clean InP (110) facet, reaction GeH4(g) → GeH3* + H* (dissociative adsorption; GeH3 goes to the In atom and H to the P atom) at two bonded surface atoms (bare In and bare P), 1.47 nm² slab cell by r2SCAN+rVV10 → R(Ge-In) in the transition-state geometry, new bond 2.84 angstrom, R(H-P) in the transition-state geometry, new bond 1.76 angstrom, d(Ge–H) at the TS (bond cleaved) 1.95 angstrom, lower bound on the TS imaginary frequency 919 1/cm